Relaxed structures from a DFT study of Al on Ti's site next to F on O's site in SrTiO3 (I4/mcm); on the O site with 4 Sr and 2 Ti at a mean 2.49 Å

They can include metastable forms, forms that only their symmetry keeps from distorting, and reference structures, such as a clean host or a free molecule. Many lattices were held, and may come from another functional. Learned potentials proposed many of the starting structures, and made any amorphous part.

A supercell with the defect (1 Al, 1 F, 77 O, 26 Sr and 25 Ti atoms, charge +1, net moment 1 μB), relaxed in HSE06:
130
Lattice="11.0356 -5.5178 0 8.2767 8.2767 3.913 -2.7588 2.759 11.7386" pbc="T T T"
O 8.301 -2.795 1.927
O 11.09 0.022 1.927
O 5.595 0.051 1.926
O 2.777 2.719 1.934
Sr 11.02 -2.745 2.011
Sr 2.787 -0.002 2.008
Sr 8.262 0.012 2.013
Sr 5.501 2.758 1.994
O 4.188 -1.361 3.846
O 4.203 4.151 3.843
O 9.716 4.153 3.837
O 15.212 4.154 3.847
O 9.731 -4.142 3.861
O 6.958 -1.358 3.883
O 9.709 -1.369 3.854
O 12.467 -1.379 3.884
O 1.421 1.374 3.927
O 4.182 1.386 3.898
O 6.926 1.439 3.939
O 9.695 1.392 3.905
O 12.462 1.383 3.92
O 15.227 1.391 3.906
O 12.458 4.141 3.877
O 6.994 4.247 3.881
O 9.675 6.928 3.93
Ti 8.254 -2.763 3.97
Ti 5.49 -0.005 3.976
Ti 11.008 -0.002 3.975
Ti 2.718 2.736 3.972
Ti 8.254 2.773 3.972
Ti 13.752 2.773 3.974
Ti 5.451 5.506 3.966
Ti 10.98 5.543 3.986
O 6.965 7.078 3.973
O 8.357 -2.732 5.835
O 5.541 -0.029 5.843
O 11.068 -0.023 5.842
O 2.835 2.799 5.841
O 8.343 2.823 5.842
O 13.851 2.802 5.847
O 5.537 5.49 5.842
O 11.057 5.486 5.846
F 8.431 8.342 5.793
Sr 11.018 -2.736 5.924
Sr 2.777 -0.006 5.935
Sr 8.265 -0.002 5.908
Sr 13.774 0.006 5.916
Sr 5.504 2.754 5.92
Sr 11.023 2.765 5.912
Sr 16.526 2.762 5.911
Sr 8.262 5.504 5.92
Sr 13.773 5.518 5.92
O 1.414 1.399 7.746
O 6.961 6.926 7.7
O 6.972 -1.362 7.809
O 9.73 -1.384 7.824
O 4.182 1.367 7.806
O 6.937 1.398 7.758
O 9.695 1.375 7.793
O 12.455 1.399 7.772
O 15.217 1.383 7.802
O 15.224 4.15 7.846
O 1.446 4.154 7.818
O 6.957 4.154 7.823
O 12.465 4.157 7.826
O 9.694 6.919 7.759
Ti 8.251 -2.769 7.886
Ti 5.495 -0.01 7.892
Ti 11.005 0.003 7.884
Ti 2.727 2.753 7.882
Ti 8.24 2.756 7.882
Ti 13.761 2.759 7.886
O 4.204 4.14 7.855
O 9.708 4.148 7.852
Ti 5.487 5.52 7.878
Ti 11.004 5.514 7.893
Ti 8.255 8.258 7.981
O 8.355 -2.791 9.752
Sr 2.74 -0.002 9.831
O 5.606 0.012 9.762
Sr 8.272 0.001 9.791
O 11.093 0.032 9.762
O 2.776 2.713 9.756
O 8.297 2.716 9.758
O 13.819 2.73 9.762
Sr 0.009 2.77 9.801
Sr 5.498 2.763 9.809
Sr 11.02 2.755 9.826
Sr 2.738 5.525 9.821
Sr 8.259 5.481 9.847
Sr 13.783 5.513 9.829
O 5.612 5.584 9.753
O 11.083 5.579 9.754
O 8.284 8.215 9.769
Sr 5.475 8.281 9.835
Al -2.653 2.766 11.619
O 6.942 -1.568 11.745
O 9.65 -1.369 11.69
O 4.227 1.394 11.724
O 9.741 1.404 11.731
O 1.401 4.117 11.707
O 6.899 4.066 11.707
O 12.435 4.121 11.698
O 4.158 4.17 11.653
O 9.669 4.161 11.678
O 15.21 4.168 11.679
O 4.211 6.922 11.731
O 9.723 6.925 11.744
O 6.935 9.63 11.689
Ti 5.462 0.012 11.799
Ti 10.972 -0.019 11.798
O 7.017 1.259 11.752
O 1.441 1.378 11.769
O 12.49 1.363 11.774
Ti 8.246 2.744 11.797
Ti 2.716 2.777 11.794
Ti 13.748 2.752 11.8
Ti 5.477 5.518 11.795
Ti 11 5.515 11.805
O 6.978 6.866 11.787
O 12.482 6.885 11.752
Ti 8.248 8.27 11.839
Sr 11.01 2.757 13.736
O 13.873 2.829 13.677
O 5.527 5.483 13.668
O 11.06 5.482 13.667
Sr 13.778 5.514 13.729
Sr 5.504 8.273 13.714
O 8.339 8.35 13.68
Sr 8.262 5.51 13.751
